Task: estimate the HSE06-D3(BJ)//r²SCAN+rVV10 result for the reaction H* + H* → H2(g) (recombinative desorption) at neighbouring atoms of two dimers in one row (Si-H and Si-H) on otherwise clean Si(001)-2×1, strained by +3.0% in its plane (2.51 nm² cell) (remark: r2SCAN+rVV10 missed its lab check on barriers; a bare dimer is flat rather than buckled in some state; on this stretched face a flat dimer may be lower).
Answer: activation energy 2.23 eV and reverse activation barrier measured from the adsorbed final state 0.25 eV